Calculated properties

compound & case & method & remark & result \\
\hline
free-standing (111) slab of monoclinic (P21/c) ZrO2 with 8 cation layers & with 4 × (O replaced by 2 F) on each face per 49 Å² cell & r²SCAN+rVV10 & not checked against measurements & avg. bond length (cation layer no. 1 from the surface, top/bottom avg.) 2.099 Å; avg. bond length (cation layer no. 2 from the surface, top/bottom avg.) 2.144 Å; avg. bond length (cation layer no. 3 from the surface, top/bottom avg.) 2.143 Å; avg. bond length (cation layer no. 4 from the surface, top/bottom avg.) 2.144 Å \\
free-standing Hf0.5Zr0.5O2 slab (parent phase: non-polar orthorhombic Pbcn, orientation: (001), cation layers: 4) & indexed on a 5.0 × 5.7 × 5.2 Å cell, Hf and Zr in alternate planes, bare & r²SCAN+rVV10 & not checked against measurements & avg. bond length (cation layer no. 1 from the surface, top/bottom avg.) 2.023 Å; avg. bond length (cation layer no. 2 from the surface, top/bottom avg.) 2.085 Å \\
a free-standing (0001) film of 8 cation layers cut from α (corundum, R-3c) Al2O3 & indexed on a 4.8 × 4.8 × 13.0 Å cell, with 2 HF taken up on each face per 20 Å² cell & r²SCAN+rVV10 & not checked against measurements; sensitive to the arrangement of H & average nearest-neighbour bond length in cation plane 1 starting from the higher-vacuum-level face 1.830 Å; average nearest-neighbour bond length in cation plane 2 starting from the higher-vacuum-level face 1.900 Å; average nearest-neighbour bond length in cation plane 3 starting from the higher-vacuum-level face 1.899 Å; average nearest-neighbour bond length in cation plane 4 starting from the higher-vacuum-level face 1.898 Å; average nearest-neighbour bond length in cation plane 5 starting from the higher-vacuum-level face 1.898 Å; average nearest-neighbour bond length in cation plane 6 starting from the higher-vacuum-level face 1.899 Å \\
free-standing (112) slab of tetragonal (P42/nmc) HfO2 with 8 cation layers & indexed on a 3.6 × 3.6 × 5.2 Å cell, with 3 NH3 taken up on each face per 36 Å² cell & r²SCAN+rVV10 & not checked against measurements; the film left that phase as it relaxed, and what it became depends on the search & avg. bond length (cation layer no. 1 from the surface, top/bottom avg.) 2.117 Å; avg. bond length (cation layer no. 2 from the surface, top/bottom avg.) 2.135 Å; avg. bond length (cation layer no. 3 from the surface, top/bottom avg.) 2.125 Å; avg. bond length (cation layer no. 4 from the surface, top/bottom avg.) 2.129 Å \\
a free-standing (100) film of 10 cation layers cut from brookite (Pbca) TiO2 & indexed on a 9.2 × 5.4 × 5.1 Å cell, bare & r²SCAN+rVV10 & not checked against measurements & avg. bond length (cation layer no. 1 from the surface, top/bottom avg.) 1.852 Å; avg. bond length (cation layer no. 2 from the surface, top/bottom avg.) 1.941 Å; avg. bond length (cation layer no. 3 from the surface, top/bottom avg.) 1.943 Å; avg. bond length (cation layer no. 4 from the surface, top/bottom avg.) 1.943 Å; avg. bond length (cation layer no. 5 from the surface, top/bottom avg.) 1.943 Å \\